First-principles data

FeCuIr4Al8 (space group No. 47)
functional: LDA
remark: doubtful: it includes the strain energy of another functional's geometry
ΔE_mix vs. P4/mmm FeIr2Al4 and P4/mmm CuIr2Al4: 0.240 meV per atom